Compound; Space group; System; Functional; Remark; Result
a-In-Ga-O (cation ratio In:Ga = 1:5); -; "O atom (bonded to 1 In and 2 Ga; 3.74 Å from the defect) at interstitial H (charge +1; as a hydroxyl; nearest metals Ga at 2.4 Å, Ga at 2.5 Å, Ga at 2.6 Å, In at 2.8 Å and Ga at 2.8 Å)"; DFT-r2SCAN; "such values missed their lab check; a learned potential made the glass"; "quadrupole coupling C_Q of ¹⁷O 5.06 MHz; field-gradient asymmetry η 0.22"
a-In-Zn-O (cation ratio In:Zn = 1:2); -; "Zn atom (neighbours O at 1.92, 1.98 and 2.00 Å; H at 1.60 Å; nearest metal Zn at 2.69 Å; 1.6 Å from the defect) at an O vacancy holding one H (charge -1; as H on metal; the missing O was bonded to 1 In and 3 Zn; nearest metals Zn at 1.9 Å, Zn at 2.1 Å, In at 2.3 Å, Zn at 2.4 Å and Zn at 2.8 Å)"; LAK on r2SCAN geometries; "such values missed their lab check; a learned potential made the glass; it may ionize in a larger cell; metals trap two of the electrons, and in HSE06 such forms are almost never as stable as charge +1"; "quadrupole coupling C_Q of ⁶⁷Zn 18.1 MHz; field-gradient asymmetry η 0.64"
amorphous InGaZnO_x (In/Ga/Zn molar ratio 1/3/6); -; Ga atom (bonded to 4 O at 1.82 to 1.92 Å), no defects, quench #7; LAK on r2SCAN geometries; "such values missed their lab check; a learned potential made the glass"; quadrupole coupling C_Q of ⁷¹Ga 16.6 MHz
reaction Mo(N(CH3)2)4(g) + 16 H2O(g) → Mo(s) + 8 CO2(g) + 28 H2(g) + 2 N2(g); -; -; r2SCAN+rVV10//rev-vdW-DF2; this method missed its lab check, putting depositions too far uphill; "electronic reaction energy 12.34 eV; reaction free energy with each gas at 1 bar (200 °C) -4.30 eV; reaction free energy with each gas at 1 bar (300 °C) -6.67 eV; reaction free energy with each gas at 1 bar (400 °C) -9.12 eV"
In(OH)2(H2O)-PH2 InP cluster at the second transition state of aqueous H2O2 oxidation of its In-P bond; -; "6 further explicit waters, etchant at 1 mol/L, multistep oxidation; at this point: P-O forms, In-P breaks and O-O breaks"; ωB97M-V/SMD//B3LYP-D4; probably too high, as this functional overestimates saddles with a long O-O bond; "In-P Wiberg bond order (bond to the leaving group) 0.58; intrinsic atomic orbital charge on the central In 1.40 e; intrinsic atomic orbital charge on the leaving P -0.17 e"
adsorbate-free Y2O3(111) in the bixbyite structure; -; "C atom (in C5HF6O2; bonded to H and 2 C) of reacted hexafluoroacetylacetone (enol) (split into C5HF6O2 (on Y) and H (on O)), surface coverage 0.52 nm⁻²"; r2SCAN+rVV10; other products may be lower; "bond length C-H 1.08 Å; shortest bond length C-C 1.39 Å; longest bond length C-C 1.40 Å; height above the adsorbate-free surface's top heavy atom 2.3 Å"
α-cristobalite SiO2(101) surface with 4.9 single silanol groups per nm²; -; band of the O-H stretch of OH bonded to Si (one mode per cell) at the reacting site before the step O-Hf(C5H5)(OH)2* + H2O → O-Hf(OH)3* + CpH (earlier: HfCp(NMe2)3 binds at O-H and loses NMe2 as HNMe2, then H2O replaces the grafted group's NMe2 with OH, releasing HNMe2 (twice)), A_cell = 1.6 nm²; rev-vdW-DF2; -; mean length of the stretching bonds 0.976 Å
hydroxylated (001) face of monoclinic-phase HfO2 bearing 7.6 bridging OH groups per square nanometer; -; "surface Hf atom (bonded to 6 O, and to F of the adsorbate; 1.1 Å below the adsorbate-free surface's top heavy atom) beside intact adsorbed MoF6, surface coverage 0.95 nm⁻²"; r2SCAN on r2SCAN+rVV10 geometries; at best metastable, as a reacted form is lower; "Bader charge of Hf (ground state) 2.68 e; Bader charge of Hf (with the core hole, counting its charge) 2.85 e"
tetragonal SrTiO3(001) surface with TiO2 termination, bare to begin with, plus 14.9 adsorbed HF per nm²; -; removal of one surface atom as SrF2(g), A = 1.21 nm² per surface cell; HSE06//r2SCAN+rVV10; "not checked against measurements; a rebuilt layer, which a real surface needn't reach; an upper bound"; removal energy (at the easiest site found, with any ligands taken from the surface) 4.35 eV
β-phase Ga2O3 (010) facet with a hydroxyl layer of 5.8 terminally bound and 5.8 bridge-bonded OH per nm²; -; "surface Ga atom (bonded to 5 O, and to O of the adsorbate; 1.8 Å below the adsorbate-free surface's top heavy atom) beside intact adsorbed HCOOH, surface coverage 0.73 nm⁻²"; r2SCAN+rVV10; "partly dissociated, with a bond stretched by over 18%; at best metastable, as a reacted form is lower"; "shortest bond length Ga-O 1.90 Å; longest bond length Ga-O 2.08 Å; bond length Ga-O (to the adsorbate) 2.12 Å"
the gas-phase protolysis Nb(CH3)3Cl2 + N2H4 → Nb(NH2NH)(CH3)2Cl2 + CH4; -; -; transition-state theory with Eckart tunneling on ωB97M-V//ωB97X-D3(BJ); this method missed its lab check on rates; "log10 of the reaction probability per collision (100 °C, high-pressure limit) -8.7; log10 of the reaction probability per collision (200 °C, high-pressure limit) -8.3; log10 of the reaction probability per collision (300 °C, high-pressure limit) -8.0; log10 of the reaction probability per collision (400 °C, high-pressure limit) -7.7"
NiAl; #221; Sn randomly substituted for Al, concentration 50% on the aluminum sublattice, 25.0 per 100 sites overall, frozen ions, orientationally averaged; LDA + Kubo-Greenwood on PBEsol geometries; "the lattice partly rebuilt itself on relaxing; a cell changed shape, which a film might not allow"; "residual resistivity 37.6 μΩ cm; residual resistivity per defect concentration 1.5 μΩ cm per % of sites"
3C-SiC; #216; Pt_Si center, μ_tot(q = +2) = 0 μB, μ_tot(q = +1) = 1 μB; DD-r2SCAN; "the same atoms are lower as another defect; the carrier changes its orbital on the way; such barriers missed their lab check, and real ones can be far lower"; "Marcus capture barrier (electron capture at charge +2) 1.96 eV; classical capture barrier from the configuration-coordinate curves (hole capture at charge +1) 0.31 eV; Marcus capture barrier (hole capture at charge +1) 0.26 eV"
Hf0.5Zr0.5O2 in the centrosymmetric, antipolar orthorhombic Pbca structure; -; epitaxial constraint: polar phase (011), biaxial strain -3%, orientation of lowest energy for this phase, 1 SQS, Hf16Zr16O64; HSE06 on r2SCAN+rVV10 geometries; not checked against measurements; energy relative to the polar Pca21 film -15.9 meV per formula unit
hexagonal La2O3; P-3m1; Sb on La's site, net spin 0 μB at charge +2 and 1 μB at charge +1, in a metastable form at charge +2; HISS; "one charge is never the lowest (negative U); the host also self-traps holes; such values missed their lab check"; emission width at 0 K (hole capture at charge +1) 0.47 eV
amorphous GaF3; -; ligand transfer F* + SiCl2(CH3)2 → Cl* + SiFCl(CH3)2, which hands Cl to a top Ga atom (originally bonded to 5 F), 1.39 nm² cell; r2SCAN+rVV10; "this method missed its lab check on barriers; one site of one small amorphous model"; "activation barrier (from the adsorbed state) 0.34 eV; transition-state energy (relative to the separated reactants) -0.33 eV; reverse barrier (from the adsorbed products) 0.91 eV"
fluorinated α-Al2O3(0001) with 10.2×10¹⁴ F/cm²; -; reaction Al* + F* + Sn(acac)2(g) → Al(acac)* + SnF(acac)(g) at a top Al atom (originally bonded to 3 F and 3 O), 1.37 nm² supercell with the surface rebuilt; RPBE//r2SCAN+rVV10; "not checked against measurements; the surface has many rebuilt forms, and lower ones may exist"; reaction energy of the ligand's uptake -1.40 eV
the aqueous cleavage of the Sn-O bond of Sn(OH)-OSnOH (a cluster model of SnO) by HF; -; 3 further explicit waters, etchant at 1 mol/L, a path on which the metal first binds the new group; ωB97M-V/C-PCM//B3LYP-D4; "this method missed its lab check; no saddle was found, so a constrained structure stands in for it; includes the metal's uptake of water; the metal may hold too few waters; forms with a further bridge, which can be much lower, were left out"; Gibbs energy of the second transition state relative to the separated reactants (Sn-O breaks, 25 °C) -96.4 kJ/mol
gas-phase reaction Hf(NHMe)(OMe)3 → Hf(OMe)3 + NHMe; -; -; a collision-limit estimate on CCSD(T)//PBE0-D3(BJ); not checked against measurements; "log10 of an upper bound on the high-pressure rate constant in s⁻¹ (200 °C) -24.6; log10 of an upper bound on the high-pressure rate constant in s⁻¹ (300 °C) -16.9; log10 of an upper bound on the high-pressure rate constant in s⁻¹ (400 °C) -11.5"
amorphous In-Ga oxide (In:Ga = 2:1); -; "O atom (neighbours Ga at 1.93 Å (which has 4 O), In at 2.11 Å (5 O), In at 2.23 Å (5 O), In at 2.31 Å (6 O); 2.26 Å from the defect) at an O vacancy holding one H (charge +1; as H on metal; the missing O was bonded to 4 In; nearest metals In at 2.1 Å, In at 2.1 Å, In at 2.4 Å, In at 2.5 Å and Ga at 3.4 Å)"; HSE06 on r2SCAN geometries; "such values missed their lab check; a learned potential made the glass"; "quadrupole coupling C_Q of ¹⁷O 2.78 MHz; field-gradient asymmetry η 0.55"
oxygen vacancy near the interface of germanium (111) with GeO2; -; layer: amorphous GeO2, distance from interface 1: 3.0 Å, bonded atoms: 2 Ge; DFT-HSE06; "one site in one model; one charge is only metastable; not converged with the cell's size; this method missed its lab check; includes rebonding"; mass-weighted displacement ΔQ between the charge states (+2/0) 27.6 amu^½ Å
free-standing rutile (P42/mnm) SnO2(100) slab with 6 cation layers; -; each face: 2 O sites substituted by 2 F per site, 2×1 cell, 30 Å²; r2SCAN+rVV10; not checked against measurements; "effective coordination number in cation layer 1 (counted from the surface, mean of both faces) 5.8; effective coordination number in cation layer 2 (counted from the surface, mean of both faces) 6.0; effective coordination number in cation layer 3 (counted from the surface, mean of both faces) 6.0"
NiSi; Pnma; Ge-O pair (Ge on Si's site and O off-centre on a vacant Ni site), MnP type structure, 96-site supercell, 2.86 Å apart, on lattice sites 2.39 Å apart, sharing no host neighbours, O beside 3 Si; DFT-r2SCAN; -; "shortest O-Si distance 1.74 Å; displacement of O off the lattice site 1.15 Å"
hydrogenated silicon-rich silicon nitride (SRN, a-SiN:H, H atomic fraction 13%) represented by Si52N56H16; -; reaction Si-H + HCl → Si-Cl + H2 of one molecule with one Si-H bond, typical-bond average, N = 3; rev-vdW-DF2 on r2SCAN+rVV10 geometries; "the same calculation in r2SCAN+rVV10 missed its lab check on reaction energies; the glass is a bond-switching model; many such bonds gave no path"; reaction energy (from the free gas and the empty glass, with the by-product removed to the gas, negative if favourable) -0.46 eV
an O vacancy near the interface of orthorhombic Hf0.5Zr0.5O2(100) on amorphous Al2O3; -; 2.1 Å into the orthorhombic Hf0.5Zr0.5O2 from interface 1, at a site bonded to 2 Hf + 1 Zr, Fermi level at the VBM of orthorhombic Hf0.5Zr0.5O2, against O2 molecules; HISS; "one site in one model; not checked against measurements"; "formation energy (charge +2) -3.17 eV; formation energy (charge +1) 1.55 eV; formation energy (charge 0) 6.67 eV; formation energy (charge -1) 12.95 eV; formation energy (charge -2) 18.91 eV"
the gas-phase ligand exchange RuOF4 + SiH2Cl2 → RuOClF3 + SiH2ClF; -; -; PW6B95-D3(BJ)//ωB97X-D3(BJ); not checked against measurements; reaction enthalpy at 298 K -86.9 kJ/mol
F-covered Ir(100) at a coverage of 0.9 F atoms/nm², starting from the clean surface; -; reaction F(g) → F(surface), A = 1.18 nm² per surface cell; RPBE//r2SCAN+rVV10; r2SCAN+rVV10 missed its lab check; mean reaction energy (from zero up to this coverage) -3.33 eV
Ca/Mo co-substituted Pca2₁ ZrO2 (Ca on 6.25% of cation sites, Mo on 6.25% of cation sites); -; zero external stress, single Zr28Ca2Mo2O64 SQS cell, concerted ferroelectric switching by O migration across the cation layers via Pbcm; r2SCAN+rVV10; -; "volume per cation site (at the transition state) 33.21 Å³; calculated band gap (at the transition state) 2.25 eV"
wurtzite AlN; P63mc; Li on Al's site next to Ti on Al's site, charge +1, spin 1, about C1 symmetry, nucleus: Al with 4 N at 1.87 to 1.90 Å, 3.18 Å from the atom with the most spin; DFT-HSE06; the ground state is unsure; "quadrupole coupling eQVzz/h of ²⁷Al 4.50 MHz; field-gradient asymmetry η 0.25; net spin on the atom (in its Voronoi cell) -0.001 electrons; net s spin on the atom (in its PAW sphere) -0.003 electrons; net p spin on the atom (in its PAW sphere) -0.005 electrons; net d spin on the atom (in its PAW sphere) 0.004 electrons"
gas-phase dissociative ionization e⁻ + RuH(iPr-amd)(CO)2 → Ru(iPr-amd)(CO)2 + H⁺ + 2 e⁻; -; iPr-amd: N,N'-diisopropylacetamidinato; ωB97M-V//ωB97X-D3(BJ); not checked against measurements; thermochemical threshold energy at 0 K 16.26 eV
3-layer stack of α-In2Se3-type In2S3 (fourfold side up) in AcBbA BaCcB CbAaC stacking; -; stacking sequence read from the bottom up, capital letters denote anions; r2SCAN+rVV10; -; lattice constant (fixed at the lone layer's) 3.868 Å
YF3(010) with a single extra YF3 formula unit; -; reaction Y* + 3 F* + 3 SiCl4(g) → YCl3(g) + 3 SiFCl3(g) at the added Y atom (originally bonded to 6 F), A = 1.66 nm² per surface cell; rev-vdW-DF2//r2SCAN+rVV10; r2SCAN+rVV10 missed its lab check on which materials etch; overall reaction energy per atom removed 1.86 eV